r²SCAN gives the titanium rhodium nitride Ti4RhN2 (space group Cmcm) an electrons per atom (filled shells, Ti 3d) of 2.7, a band centre from the Fermi level (filled shells, Ti 3d) of -2.55 eV, an electrons per atom (filled shells, Rh 4d) of 8.2, a band centre from the Fermi level (filled shells, Rh 4d) of -3.38 eV, an electrons per atom (filled shells, N 2p) of 4.2 and a band centre from the Fermi level (filled shells, N 2p) of -5.22 eV.